| Crystal | Case | Method | Remark | Result |
|---|---|---|---|---|
| w-Al0.75Sc0.25N:Y with Y at 16.7% of cation sites | stress-free, one quasi-random Al28Sc12Y8N48 cell | r2SCAN+rVV10 | - | average Bader charge of Al 2.49 e; average Bader charge of Y 1.97 e; average Bader charge of Sc 1.88 e; average Bader charge of N -2.25 e |
| layered h-AlN (constrained to planar sheets) | clamped to the wurtzite phase's (0001) plane at +2% biaxial strain | r2SCAN+rVV10 | - | average Bader charge of Al 2.53 e; average Bader charge of N -2.53 e |
| planar-constrained hexagonal h-AlN with 25% of the cations replaced by Mg and 25% by Zr | stress-free, one quasi-random Al24Mg12Zr12N48 cell | r2SCAN+rVV10 | - | average Bader charge of Al 2.51 e; average Bader charge of Mg 1.70 e; average Bader charge of Zr 2.30 e; average Bader charge of N -2.25 e |
| antipolar orthorhombic (Pbca) HfO2 with Al on 3.12% of the cation sites and Ta on 3.12% of the cation sites | stress-free, one quasi-random Hf30AlTaO64 cell | r2SCAN+rVV10 | - | average Bader charge of Al 2.60 e; average Bader charge of Hf 2.73 e; average Bader charge of Ta 3.04 e; average Bader charge of O -1.37 e |
| w-Al0.67Sc0.33N:Y with Y at 16.7% of cation sites | (0001) film at +1% biaxial strain, one quasi-random Al24Sc16Y8N48 cell | r2SCAN+rVV10 | - | average Bader charge of Al 2.48 e; average Bader charge of Sc 1.88 e; average Bader charge of Y 1.97 e; average Bader charge of N -2.20 e |
| Lu-doped layered hexagonal AlN (4.17% of cation sites, layers held flat) | stress-free, one quasi-random Al46Lu2N48 cell | r2SCAN+rVV10 | - | average Bader charge of Al 2.52 e; average Bader charge of Lu 1.92 e; average Bader charge of N -2.50 e |
| B-doped layered hexagonal AlN (4.17% of cation sites, layers held flat) | clamped to the wurtzite phase's (0001) plane at -1% biaxial strain, one quasi-random Al46B2N48 cell | r2SCAN+rVV10 | - | average Bader charge of Al 2.52 e; average Bader charge of B 2.32 e; average Bader charge of N -2.52 e |
| tetragonal (P42/nmc) HfO2 with Al on 6.25% of the cation sites, compensating vacancies on 1.56% of the O sites and uncompensated vacancies on 1.56% of the O sites | stress-free, one quasi-random Hf30Al2O62 cell | r2SCAN+rVV10 | the tetragonal cell is distorted, and is tetragonal only on average | average Bader charge of Al 2.58 e; average Bader charge of Hf 2.69 e; average Bader charge of O -1.39 e |
| Sc-doped layered hexagonal AlN (50% of cation sites, layers held flat) | clamped to the wurtzite phase's (0001) plane at 0% biaxial strain, one quasi-random Al24Sc24N48 cell | r2SCAN+rVV10 | - | average Bader charge of Al 2.51 e; average Bader charge of Sc 1.86 e; average Bader charge of N -2.19 e |
| antipolar orthorhombic (Pbca) ZrO2 with Al on 6.25% of the cation sites and compensating vacancies on 1.56% of the O sites | clamped to the polar phase's (111) plane at +2% biaxial strain, in its own lowest orientation, one quasi-random Zr30Al2O63 cell | r2SCAN+rVV10 | - | average Bader charge of Al 2.59 e; average Bader charge of Zr 2.69 e; average Bader charge of O -1.36 e |
| La-doped rocksalt Al0.75Sc0.25N with 4.17% of the cation sites substituted | stress-free, one quasi-random Al34Sc12La2N48 cell | r2SCAN+rVV10 | - | average Bader charge of Al 2.52 e; average Bader charge of Sc 1.89 e; average Bader charge of La 1.75 e; average Bader charge of N -2.33 e |
| layered hexagonal (held flat) AlN with Mg on 8.33% of the cation sites and Ti on 8.33% of the cation sites | clamped to the wurtzite phase's (0001) plane at -3% biaxial strain, one quasi-random Al40Mg4Ti4N48 cell | r2SCAN+rVV10 | - | average Bader charge of Al 2.52 e; average Bader charge of Mg 1.69 e; average Bader charge of Ti 2.04 e; average Bader charge of N -2.41 e |
| rock-salt AlN co-doped with 12.5 at.% Zn and 12.5 at.% Ti (cation basis) | stress-free, one quasi-random Al36Zn6Ti6N48 cell | r2SCAN+rVV10 | - | average Bader charge of Al 2.54 e; average Bader charge of Ti 2.10 e; average Bader charge of Zn 1.21 e; average Bader charge of N -2.32 e |
| wurtzite AlN with Ca on 8.33% of the cation sites and O on 8.33% of the anion sites | stress-free, one quasi-random Al44Ca4N44O4 cell | r2SCAN+rVV10 | - | average Bader charge of Al 2.50 e; average Bader charge of Ca 1.45 e; average Bader charge of N -2.47 e; average Bader charge of O -1.73 e |
| polar orthorhombic (Pca21) HfO2 with Al on 6.25% of the cation sites and compensating vacancies on 1.56% of the O sites, with the dopants filling adjacent cation planes in turn, normal to the polar phase's c axis | stress-free, Hf30Al2O63 cell | r2SCAN+rVV10 | - | average Bader charge of Al 2.58 e; average Bader charge of Hf 2.73 e; average Bader charge of O -1.38 e |
| Lu-doped layered hexagonal Al0.67Sc0.33N (2.08% of cation sites, layers held flat) | stress-free, one quasi-random Al31Sc16LuN48 cell | r2SCAN+rVV10 | - | average Bader charge of Al 2.51 e; average Bader charge of Sc 1.88 e; average Bader charge of Lu 1.90 e; average Bader charge of N -2.29 e |
| wurtzite Al0.75Sc0.25N with Ca on 18.8% of the cation sites and compensating vacancies on 6.25% of the N sites | stress-free, one quasi-random Al27Sc12Ca9N45 cell | r2SCAN+rVV10 | - | average Bader charge of Al 2.48 e; average Bader charge of Ca 1.43 e; average Bader charge of Sc 1.88 e; average Bader charge of N -2.27 e |
| zinc blende Al0.75Sc0.25N with In on 16.7% of the cation sites | stress-free, one quasi-random Al28Sc12In8N48 cell | r2SCAN+rVV10 | - | average Bader charge of Al 2.48 e; average Bader charge of Sc 1.87 e; average Bader charge of In 1.49 e; average Bader charge of N -2.16 e |
| w-Al0.67Sc0.33N:Gd with Gd at 2.08% of cation sites | stress-free, one quasi-random Al31Sc16GdN48 cell | r2SCAN+rVV10 | - | average Bader charge of Al 2.49 e; average Bader charge of Sc 1.88 e; average Bader charge of Gd 1.83 e; average Bader charge of N -2.27 e |
| Lu-doped rocksalt Al0.75Sc0.25N with 12.5% of the cation sites substituted | stress-free, one quasi-random Al30Sc12Lu6N48 cell | r2SCAN+rVV10 | - | average Bader charge of Al 2.52 e; average Bader charge of Sc 1.89 e; average Bader charge of Lu 1.93 e; average Bader charge of N -2.29 e |
| vacancy-compensated Al-doped Hf0.5Zr0.5O2 in the antipolar Pbca structure, 6.25% Al on cation sites, 1.56% V_O on O sites | clamped to the polar phase's (111) plane at -1% biaxial strain, in its own lowest orientation, one quasi-random Hf15Zr15Al2O63 cell | r2SCAN+rVV10 | - | average Bader charge of Al 2.59 e; average Bader charge of Hf 2.73 e; average Bader charge of Zr 2.68 e; average Bader charge of O -1.37 e |
| planar-constrained hexagonal h-AlN with 16.7% of the cations replaced by Mg and 8.33% by Ta | stress-free, one quasi-random Al36Mg8Ta4N48 cell | r2SCAN+rVV10 | - | average Bader charge of Al 2.52 e; average Bader charge of Mg 1.71 e; average Bader charge of Ta 2.56 e; average Bader charge of N -2.39 e |
| (Zn, O)-codoped zb-AlN (Zn on 8.33% of cation sites, O on 8.33% of anion sites) | stress-free, one quasi-random Al44Zn4N44O4 cell | r2SCAN+rVV10 | - | average Bader charge of Al 2.50 e; average Bader charge of Zn 1.11 e; average Bader charge of O -1.66 e; average Bader charge of N -2.45 e |
| polar orthorhombic (Pca21) ZrO2 with Al on 6.25% of the cation sites and compensating vacancies on 1.56% of the O sites | stress-free, one quasi-random Zr30Al2O63 cell | r2SCAN+rVV10 | - | average Bader charge of Al 2.59 e; average Bader charge of Zr 2.69 e; average Bader charge of O -1.36 e |